DFT results

rutile TiO2 [P4_2/mnm], Re_Ti, net spin 0 μB at charge +3 and 1 μB at charge +2; HISS (remark: depends on the cell's size; from an extrapolated curve; such barriers missed their lab check, and real ones can be far lower); classical electron capture barrier at charge +3 from the configuration coordinate diagram: 0.25 eV
GaN, In_Ga–v_Ga, net spin 2 μB at charge -1 and 1 μB at charge -2, in a metastable form at charge -2; DD-r²SCAN (remark: from an extrapolated curve; such barriers missed their lab check, and real ones can be far lower); classical electron capture barrier at charge -1 from the configuration coordinate diagram: 0.31 eV; classical activation energy for hole capture at charge -2, from the CC diagram: 1.52 eV
monoclinic Ga2O3, Zr_Ga–v_Ga, on the Ga site with 4 O neighbours at a mean 1.84 Å and the Ga site with 4 O neighbours at a mean 1.84 Å, net spin 2 μB at charge 0 and 1 μB at charge -1; HISS (remark: it has rearranged away from the named sites; one charge is never the lowest (negative U); from an extrapolated curve; such barriers missed their lab check, and real ones can be far lower); classical electron capture barrier at charge 0 from the configuration coordinate diagram: 0.36 eV
baddeleyite-type HfO2, W_Hf–v_Hf, net spin 1 μB at charge -1 and 0 μB at charge -2; HSE06 (remark: one charge is never the lowest (negative U); such barriers missed their lab check, and real ones can be far lower); classical electron capture barrier at charge -1 from the configuration coordinate diagram: 1.33 eV
HfZrO4 [Pc], Mg_Hf–H_i, net spin 1 μB at charge 0 and 0 μB at charge -1, in a metastable form at charge -1; DD-r²SCAN (remark: one charge is never the lowest (negative U); such barriers missed their lab check, and real ones can be far lower); classical electron capture barrier at charge 0 from the configuration coordinate diagram: 2.30 eV